Simulation summary

r2SCAN ΔSCF on r2SCAN+rVV10 geometries gives a C atom (in C5H14OSbSiTe; bonded to 2 H, O and C) of the adsorbed product of the step O-Sb(OEt)2* + Te(SiMe3)2 → O-Sb(OEt)(Te(SiMe3))* + SiMe3(OEt) (earlier: Sb(OEt)3 binds at O-H and loses OEt as EtOH) on α-cristobalite SiO2(101) surface with 4.9 single silanol groups per nm² (adsorbed at an areal density of 0.61/nm²) (remark: not checked against measurements; the product may have lower forms; less sure, as electrons probably drifted into a level that the hole pulls down) a core-level C 1s binding-energy shift (relative to C bonded to 2 H, O and C in gaseous Sb(OEt)3) of 0.13 eV and a final-state (screening) part of the C 1s shift (relative to C bonded to 2 H, O and C in gaseous Sb(OEt)3) of -0.60 eV.
HSE06 on r2SCAN geometries predicts that an O atom (neighbours Ga at 1.97 Å (which has 6 O), In at 2.09 Å (4 O), In at 2.09 Å (5 O); 3.55 Å from the defect) at an O vacancy holding one H (charge -1; as H on metal; the missing O was bonded to 1 In, 1 Ga and 2 Zn; nearest metals Ga at 1.7 Å, Zn at 1.9 Å, Zn at 1.9 Å, In at 2.6 Å and Ga at 3.2 Å) in amorphous In-Ga-Zn oxide (In:Ga:Zn = 4:2:3) (remark: such values missed their lab check; a learned potential made the glass; metals trap two of the electrons, and in HSE06 such forms are almost never as stable as charge +1) has a ¹⁷O QCC (C_Q) of 5.74 MHz and an EFG asymmetry parameter η of 0.51.
optB88-vdW//rev-vdW-DF2 gives the reaction Rh(EtCp)(chd)* → Rh(cyclo[C(CHCH3)CHCHCHCH])(chd)* + H* on Rh(111) precovered with 7.6 O per nm² (1.57 nm² cell, chd: 1,3-cyclohexadiene) (remark: the same calculation in rev-vdW-DF2 missed its lab check on clean surfaces' barriers; the layer has a lower arrangement that the search missed; the barrier may be too high, as the path starts above the reactants' lowest state; counts from the reactant's rearranged layer; the top may be too high, as its layer is in a higher form than the reactant's; the search may have missed a lower arrangement of the layer; any barrier to entering the layer is left out) a TS energy vs. gas-phase reactant of -0.53 eV.
DFT-r2SCAN predicts that an In atom (bonded to 5 O; to 4 O without the defect; 2.05 Å from the defect) at an O vacancy holding one H (charge +1; as H on metal; the missing O was bonded to 1 In and 2 Ga; nearest metals Ga at 2.0 Å, In at 2.1 Å, Ga at 2.2 Å, Ga at 3.1 Å and In at 3.6 Å) in non-crystalline In–Ga–Zn oxide with [In]:[Ga]:[Zn] = 1:4:1 (remark: such values missed their lab check, which had only other elements; a learned potential made the glass) has a ¹¹⁵In quadrupolar coupling constant C_Q of 101 MHz and an EFG asymmetry parameter η of 0.67.
r2SCAN+rVV10 predicts that Gd-doped polar orthorhombic HfO2 (Pca2₁) with Gd on 6.25% of cation sites and charge-compensating vacancies on 1.56% of O sites (Hf30Gd2O63 SQS (one configuration), (001) film strained biaxially by -2%, collective polarization reversal, o-t-o path) (remark: this method missed its lab check; real films switch at far lower fields) has a homogeneous-switching coercive field from the path's steepest slope, forward of 16.3 MV/cm and an E_c,int from the path's maximum slope, backward direction of 10.1 MV/cm.
BEEF-vdW on rescaled rev-vdW-DF2 geometries gives hydrogen in-diffusion at Cu(100) (most weakly bound H adatom at a coverage of 15.4 atoms/nm² (9 per cell), the rest remaining adsorbed, from its most stable surface site to its most stable subsurface site within 2.15 Å of the surface) (remark: not checked against measurements; a lower minimum on the outer side makes the barrier from there higher; the saddle leads to a state with another adatom moved) an overall activation energy (no ZPE) of 0.11 eV.
DFT-r2SCAN predicts that potassium replacing titanium in TiSi (Pnma) has a net Bader charge of potassium of 0.49 e, a μ(K) of 0 μB, an Ω_rel of 17.0 Å^3, a closest K-Si contact of 2.68 angstrom and a closest K-Ti contact of 3.19 angstrom.
r2SCAN on r2SCAN+rVV10 geometries gives an unsupported 6-cation-layer ZrO2 (101) slab cleaved from the tetragonal P42/nmc phase (bare surfaces, dopants in the topmost cation plane, 1 La_Zr and 1 F_O per 45 Å² cell, indexing cell 3.6 × 3.6 × 5.2 Å) (remark: the same calculation in r2SCAN+rVV10 missed its lab check) a segregation energy E_seg relative to the centre of the film (negative if favourable) of -1.944 eV per La.
DFT-HSE06 gives the N_O defect near the interface of SiO2 with the polar faces of Al0.25Ga0.75N (2.2 Å inside a-SiO2, from interface 1, the metal face (0001) of Al0.25Ga0.75N against SiO2, at a 2-fold Si-coordinated site) (remark: one site in one model; includes a wider rearrangement of the stack; this method missed its lab check; includes rebonding) an E_T,vert(0→-1) − E_V(Al0.25Ga0.75N) of 3.37 eV, a lattice relaxation energy following the vertical 0 → -1 transition of 2.09 eV, an E_T,vert(-1→0) − E_V(Al0.25Ga0.75N) of 0.06 eV, a lattice relaxation energy following the vertical -1 → 0 transition of 1.23 eV and a total mass-weighted displacement, 0/-1 of 18.7 amu^½ Å.
ωB97X-D3(BJ) predicts that the homogeneous gas-phase protolytic reaction between Si(OCH3)4 and HI producing SiI(OCH3)3 and CH3OH has an entropy of activation at 298 K and 1 bar (singlet pathway, from separated reactants) of -169.4 J/(mol K) and a ΔZPE‡ (singlet, relative to separated reactants) of 19.8 kJ/mol.
HSE06 ΔSCF gives an N atom (bonded to 3 Si at 1.71 to 2.06 Å; 3.2 Å from the defect's centre; 3.2 Å into the amorphous Si3N4 from the interface) at an O vacancy (charge -1; spin moment 1 μB; 0.3 Å into the amorphous Si3N4 from the interface) in a stack of Si3N4 with an overlayer of SiO2 (remark: atoms' shifts narrowly missed their lab check; one small model of the interface; the mean of any spin-split line; the carrier is trapped on other atoms nearby) a ΔE_B(N 1s) referenced to the average line position inside the a-Si3N4 layer without the defect of -1.13 eV.
HSE06 on r2SCAN geometries predicts that a Zn atom (neighbours O at 1.88, 1.92, 1.97 and 2.10 Å; nearest metal Zn at 2.70 Å; 6.42 Å from the defect) at an O vacancy holding one H (charge 0; as H on metal; the missing O was bonded to 1 In and 2 Zn; nearest metals Zn at 1.6 Å, In at 2.1 Å, In at 2.5 Å, Ga at 3.0 Å and Zn at 3.0 Å) in non-crystalline In–Ga–Zn oxide with [In]:[Ga]:[Zn] = 1:1:4 (remark: not checked against measurements; a learned potential made the glass; the isotropic part lacks core polarization; this form is never the stable one in HSE06) has an isotropic value of the ⁶⁷Zn hyperfine A tensor of 6.2 MHz, a ⁶⁷Zn hyperfine coupling A_xx (smallest-magnitude principal value) of 5.5 MHz, an intermediate-magnitude ⁶⁷Zn A-tensor principal component of 5.7 MHz and a ⁶⁷Zn hyperfine principal value (largest in magnitude) of 7.2 MHz.